Q: What does PBE+D3(BJ) give for Cd3Br5Cl (Cm)?
A: The static k value is 8.0.

Task: estimate the optB88-vdW result for TaNbCN (R3m, No. 160) (remark: doubtful: it includes the strain energy of another functional's geometry).
Answer: ΔH_f -0.98 eV per atom

Q: What does DFT (PBE) give for Sb replacing Si (site 1 of 2) in 4H-silicon carbide (P6_3mc, No. 186) (on 1 of 16 sublattice sites)?
A: The ΔE_sub is 4.84 eV.

Q: What does rev-vdW-DF2 give for wurtzite SiGe (P6_3mc, No. 186) (remark: doubtful: it includes the strain energy of another functional's geometry)?
A: The ΔH_f is 0.05 eV per atom.

Q: What does DFT (PBEsol) give for the (110) surface of NbMo (Pm-3m) (6.8 Å film)?
A: The density of states N(E) averaged over approximately E_F ± 0.2 eV is 1.168 states/eV per atom.

Task: estimate the PBE+U result for the (11-20) surface of YCuOTe (P3m1) (8.0 Å film) (remark: doubtful: it includes the strain energy of another functional's geometry).
Answer: surface energy -0.23 J/m2

Q: What does r2SCAN meta-GGA give for the (001) surface of CdO (Fm-3m) (21.5 Å film)?
A: The electron affinity (EA) is 4.96 eV.

Task: estimate the DFT (PBEsol) result for LiCaP (P-62m, No. 189).
Answer: volume per atom 18.8 A^3/atom